| Crystal | Space group | System | Method | Remark | Result |
|---|---|---|---|---|---|
| ScTiV$_2$P$_2$ (scandium titanium vanadium phosphide) | I4mm | on the lattice of ScZrV2P2 | r²SCAN+SOC | - | density of states within about 0.2 eV of the Fermi level 0.402 states/eV per atom |
| TaWGe | P4/nmm | - | DFT (LDA) | - | density of states within about 0.2 eV of the Fermi level 0.663 states/eV per atom |
| Ti$_3$C (titanium carbide) | Cmmm | - | WC | - | density of states within about 0.2 eV of the Fermi level 0.742 states/eV per atom; mean Fermi velocity 2.738 10⁵ m/s |
| V-Au compound VAu$_3$ | I4/mmm | - | DFT (r2SCAN) | not the ground state | density of states within about 0.2 eV of the Fermi level 0.741 states/eV per atom; mean Fermi velocity 3.330 10⁵ m/s; spin polarisation near the Fermi level 44.75 %; largest spin moment on one atom 2.470 μB; Drude plasma energy (mean over directions) 4.663 eV; Drude plasma energy (in the basal plane) 4.819 eV |
| ordered Al$_{0.75}$In$_{0.25}$Se | Pm-3m | +1.6% uniaxial strain along [110], other dimensions held | DFT (r2SCAN) | - | density of states within about 0.2 eV of the Fermi level 0.470 states/eV per atom; energy relative to the unstrained cell 1.675 meV/atom; uniaxial stress, positive in tension 1.460 GPa |
| Ta-Pt compound TaPt$_2$ | I4/mmm | - | DFT (r2SCAN) | - | density of states within about 0.2 eV of the Fermi level 0.377 states/eV per atom; mean Fermi velocity 5.534 10⁵ m/s; shear modulus (Hill average) 80.07 GPa; Young's modulus (Hill average) 218.7 GPa; elastic constant C11 322.8 GPa; elastic constant C12 283.5 GPa |
| Ba-La-Cu compound BaLaCu$_4$ | P6/mmm | on the lattice of BaLaZn4 | HSE12s | - | density of states within about 0.2 eV of the Fermi level 0.605 states/eV per atom |
| Sr-Cu-Al compound SrCu$_2$Al$_3$ | P6/mmm | on the lattice of SrAg2Al3 | optB88-vdW | - | density of states within about 0.2 eV of the Fermi level 0.354 states/eV per atom |
| Zr-Cu-Au-Zn compound ZrCuAuZn | F-43m | - | WC | - | density of states within about 0.2 eV of the Fermi level 0.374 states/eV per atom; mean Fermi velocity 5.240 10⁵ m/s |
| Y2HfIn2 | Immm | - | LDA (VWN) | - | density of states within about 0.2 eV of the Fermi level 1.121 states/eV per atom |
| Mo-Nb-In compound MoNb$_6$In | Pm-3 | - | DFT (r2SCAN) | doubtful | density of states within about 0.2 eV of the Fermi level 0.722 states/eV per atom |
| Zn-Pd-Ag compound Zn$_3$PdAg | C2/c | on the lattice of Ni3PdAg | hybrid DFT (HSE06) | - | density of states within about 0.2 eV of the Fermi level 0.216 states/eV per atom |
| ZrGa2 | Cmcm | - | BEEF-vdW | - | density of states within about 0.2 eV of the Fermi level 0.618 states/eV per atom |
| Ag-Au-Al compound AgAu$_2$Al | Cm | - | vdW-DF3-opt1 | - | density of states within about 0.2 eV of the Fermi level 0.235 states/eV per atom; mean Fermi velocity 9.494 10⁵ m/s |
| La-Cu-Al compound LaCuAl$_5$ | P4/mmm | - | DFT (PBEsol) | - | density of states within about 0.2 eV of the Fermi level 0.380 states/eV per atom; shear modulus (Hill average) 45.19 GPa; Young's modulus (Hill average) 113.5 GPa; elastic constant C11 154.2 GPa; elastic constant C12 32.96 GPa; elastic constant C13 39.94 GPa |
| tetragonal BaMnRhP₂ | I4̄m2, #119 | - | AM05 | - | density of states within about 0.2 eV of the Fermi level 0.512 states/eV per atom |
| Si$_2$GeAl | Cm | - | DFT (r2SCAN) | - | density of states within about 0.2 eV of the Fermi level 0.276 states/eV per atom; mean Fermi velocity 9.499 10⁵ m/s; Drude plasma energy (mean over directions) 7.051 eV; resistivity times mean free path, ρλ (mean over directions) 11.48 10⁻¹⁶ Ω m² |
| FeSb2 | Pnnm | - | DFT (LDA) | - | density of states within about 0.2 eV of the Fermi level 0.490 states/eV per atom |
| PtAlO$_2$ (platinum aluminum oxide) | R-3m | - | DFT (PBEsol) | - | density of states within about 0.2 eV of the Fermi level 0.141 states/eV per atom; shear modulus (Hill average) 116.7 GPa; Young's modulus (Hill average) 300.3 GPa; elastic constant C11 388.1 GPa; elastic constant C12 136.7 GPa; elastic constant C13 98.13 GPa |
| Cr$_2$MoVN$_4$ (chromium molybdenum vanadium nitride) | P3m1 | +1.6% biaxial strain in the (0001) plane | DFT (LDA) | - | density of states within about 0.2 eV of the Fermi level 0.576 states/eV per atom |
| MgAuZn$_2$Se$_4$ (magnesium gold zinc selenide) | I-42m | +2.4% biaxial strain in the (001) plane | DFT (PBEsol) | - | density of states within about 0.2 eV of the Fermi level 0.651 states/eV per atom; energy relative to the unstrained cell 3.758 meV/atom; mean in-plane stress, positive in tension 0.976 GPa |
| Zr-Ag-In-Sn compound ZrAgInSn | Pmmm | - | vdW-DF-cx | - | density of states within about 0.2 eV of the Fermi level 0.371 states/eV per atom; mean Fermi velocity 6.169 10⁵ m/s |
| YMn₂Sn₂ | I4/mmm, #139 | on the lattice of YMn2Ge2 | DFT (PBEsol) | - | density of states within about 0.2 eV of the Fermi level 0.535 states/eV per atom; spin polarisation near the Fermi level -20.43 %; largest spin moment on one atom 1.924 μB |
| Ta-Ir compound Ta$_7$Ir | I4/mmm | - | hybrid DFT (HSE06) | - | density of states within about 0.2 eV of the Fermi level 0.579 states/eV per atom; shear modulus (Hill average) 89.03 GPa; Young's modulus (Hill average) 236.4 GPa; elastic constant C11 340.9 GPa; elastic constant C12 176.7 GPa; elastic constant C13 175.6 GPa |